{"compound": "InGeGaTe3", "space_group": "I4mm", "system": "(100) plane strained biaxially by +1%", "method": "r2SCAN+SOC", "remark": "doubtful: the average over energy may be far from the value at the Fermi level itself, and can even change the other way", "average DOS within approximately ±0.2 eV of the Fermi level [states/eV per atom]": 0.338}
{"compound": "AuCuAl", "space_group": "P3m1", "system": "on the lattice of AuCuZn", "method": "HSE", "average DOS within approximately ±0.2 eV of the Fermi level [states/eV per atom]": 0.206, "Fermi-surface average of v_F [10⁵ m/s]": 11.94}
{"compound": "FePbF6", "space_group": "R-3", "system": "lattice fixed to that of FeSnF6", "method": "r²SCAN", "average DOS within approximately ±0.2 eV of the Fermi level [states/eV per atom]": 0.123, "spin polarization near the Fermi level [%]": -60.14, "largest local spin magnetic moment μ_spin [μ_B]": 4.038}
{"compound": "CoGeSi", "space_group": "P21/m", "method": "AM05", "average DOS within approximately ±0.2 eV of the Fermi level [states/eV per atom]": 0.295}
{"compound": "Y3AuNiCuAl3", "space_group": "P-6", "method": "optB86b-vdW", "average DOS within approximately ±0.2 eV of the Fermi level [states/eV per atom]": 0.739}
{"compound": "B2NSb", "space_group": "R3m", "method": "DFT-LDA", "average DOS within approximately ±0.2 eV of the Fermi level [states/eV per atom]": 0.166}
{"compound": "rhodium silicide", "space_group": "P21/c", "method": "HSE12s", "average DOS within approximately ±0.2 eV of the Fermi level [states/eV per atom]": 0.050}
{"compound": "Cd3SnS4", "space_group": "P4/mmm", "system": "on the lattice of Pb3SnS4", "method": "r²SCAN", "average DOS within approximately ±0.2 eV of the Fermi level [states/eV per atom]": 0.081}
{"compound": "Ti4Ni3Cu", "space_group": "Pmmm", "method": "TPSS", "average DOS within approximately ±0.2 eV of the Fermi level [states/eV per atom]": 1.381}
{"compound": "Ta3PtN", "space_group": "Pmmm", "system": "lattice fixed to that of V3PtN", "method": "optB86b-vdW", "average DOS within approximately ±0.2 eV of the Fermi level [states/eV per atom]": 0.597}
{"compound": "Y2RuZn2", "space_group": "I4/mmm", "method": "r2SCAN+D3(BJ)", "remark": "doubtful", "average DOS within approximately ±0.2 eV of the Fermi level [states/eV per atom]": 0.339}
{"compound": "dizirconium silicide", "space_group": "I4/mcm", "system": "+1.6% biaxial (001) strain at constant perpendicular cell length", "method": "DFT-LDA", "average DOS within approximately ±0.2 eV of the Fermi level [states/eV per atom]": 0.512}
{"compound": "Rh3AsP", "space_group": "I212121", "system": "+0.8% biaxial strain in the (100) plane", "method": "r²SCAN", "average DOS within approximately ±0.2 eV of the Fermi level [states/eV per atom]": 0.474, "strain energy [meV atom⁻¹]": 1.851, "average in-plane stress (tensile positive) [GPa]": 2.517}
{"compound": "Nb5Pd", "space_group": "Cmmm", "method": "HSE03", "average DOS within approximately ±0.2 eV of the Fermi level [states/eV per atom]": 0.702}
{"compound": "ScPt2Ag", "space_group": "P4/mmm", "method": "GGA-PBEsol", "remark": "doubtful", "average DOS within approximately ±0.2 eV of the Fermi level [states/eV per atom]": 0.322, "Fermi-surface average of v_F [10⁵ m/s]": 4.009}
{"compound": "ScZrSnC", "space_group": "P-3m1", "method": "WC", "average DOS within approximately ±0.2 eV of the Fermi level [states/eV per atom]": 0.450}
{"compound": "Au2PtZn4", "space_group": "R-3m", "method": "DFT-LDA", "average DOS within approximately ±0.2 eV of the Fermi level [states/eV per atom]": 0.224}
{"compound": "NbV2C2", "space_group": "R-3m", "method": "HSE", "average DOS within approximately ±0.2 eV of the Fermi level [states/eV per atom]": 0.363}
{"compound": "Au3SF2", "space_group": "Immm", "method": "HSE06+D3(BJ)", "average DOS within approximately ±0.2 eV of the Fermi level [states/eV per atom]": 0.157}
{"compound": "MAX-phase V2GaC", "system": "+3% biaxial (0001) strain at constant perpendicular cell length", "method": "GGA-PBEsol", "average DOS within approximately ±0.2 eV of the Fermi level [states/eV per atom]": 0.581, "strain energy [meV atom⁻¹]": 26.96, "average in-plane stress (tensile positive) [GPa]": 11.67}
{"compound": "SrTiPt2Al", "space_group": "I-4m2", "method": "GGA-PBEsol", "average DOS within approximately ±0.2 eV of the Fermi level [states/eV per atom]": 1.040, "modulus of rigidity (Hill average) [GPa]": 30.07, "Young's modulus (Voigt–Reuss–Hill average) [GPa]": 82.67, "C11 [GPa]": 127.9, "C12 [GPa]": 97.25, "C13 [GPa]": 94.49}
{"compound": "Y2RhSi", "space_group": "Amm2", "method": "HSE", "average DOS within approximately ±0.2 eV of the Fermi level [states/eV per atom]": 0.584, "Fermi-surface average of v_F [10⁵ m/s]": 3.449}
{"compound": "ScZrZn6", "space_group": "P-6m2", "method": "r²SCAN", "average DOS within approximately ±0.2 eV of the Fermi level [states/eV per atom]": 0.372}
{"compound": "rock-salt TiN", "space_group": "Fm-3m", "system": "+1% biaxial strain in the (001) plane", "method": "r2SCAN+D3(BJ)", "average DOS within approximately ±0.2 eV of the Fermi level [states/eV per atom]": 0.407, "Fermi-surface average of v_F [10⁵ m/s]": 7.265, "free-carrier plasma energy averaged over all directions [eV]": 7.831, "free-carrier plasma energy in the ab plane [eV]": 7.781, "intraband plasma frequency ω_p (E ∥ c) [eV]": 7.930, "(ρλ)_avg over directions [10⁻¹⁶ Ω m²]": 6.051, "experimental value": "unstrained TiN (Fm-3m): plasma energy 7 eV"}
{"compound": "HfNi2P2", "space_group": "P-3m1", "method": "mBEEF", "remark": "doubtful: the average over energy may be far from the value at the Fermi level itself, and can even change the other way", "average DOS within approximately ±0.2 eV of the Fermi level [states/eV per atom]": 0.724}
{"compound": "HfTaAl2", "space_group": "Cmmm", "method": "WC", "average DOS within approximately ±0.2 eV of the Fermi level [states/eV per atom]": 0.561, "Fermi-surface average of v_F [10⁵ m/s]": 5.022}
{"compound": "LuPt", "space_group": "Cmcm", "system": "lattice fixed to that of YPt", "method": "WC", "average DOS within approximately ±0.2 eV of the Fermi level [states/eV per atom]": 0.626, "Fermi-surface average of v_F [10⁵ m/s]": 5.035}
{"compound": "MgZnSi", "space_group": "F-43m", "method": "r²SCAN", "average DOS within approximately ±0.2 eV of the Fermi level [states/eV per atom]": 0.137, "free-carrier plasma energy averaged over all directions [eV]": 3.236, "(ρλ)_avg over directions [10⁻¹⁶ Ω m²]": 35.26}
{"compound": "ZrMo3B4", "space_group": "Pmm2", "method": "HSE", "average DOS within approximately ±0.2 eV of the Fermi level [states/eV per atom]": 0.288}
{"compound": "Ti2TaWN4", "space_group": "I4/mmm", "method": "DFT-LDA", "average DOS within approximately ±0.2 eV of the Fermi level [states/eV per atom]": 0.470}
{"compound": "ReB", "space_group": "Pnma", "method": "LDA (VWN)", "average DOS within approximately ±0.2 eV of the Fermi level [states/eV per atom]": 0.501}
{"compound": "W8NbMo", "space_group": "P-1", "system": "(001) plane strained biaxially by -3%", "method": "r2SCAN+SOC", "average DOS within approximately ±0.2 eV of the Fermi level [states/eV per atom]": 0.398}